Computed values

bronze-phase titanium dioxide, +1.5% shear, axes [001] and [010]
functional: GFN1-xTB (tight binding)
calculated band gap: 2.08 eV
measured: TiO2 (TiO2 (B), C2/m): band gap = 3.0 eV (n-type)

YInW2O8 (space group P-3m1)
functional: GGA-PBEsol
remark: without LO-TO splitting
highest optical phonon frequency at Γ: 983 1/cm

SnSi4 (space group R-3m, No. 166)
functional: PBE0
calculated E_g^dir: 1.548 eV

CaLa2Pd3 (space group P4/mmm, No. 123)
functional: r²SCAN
cell parameter a: 3.631 Å
c-axis lattice parameter: 10.83 Å
theoretical density: 7.409 g/cm3
mean NN distance: 3.116 Å
avg. distance from Pd to its 8 NNs: 3.139 Å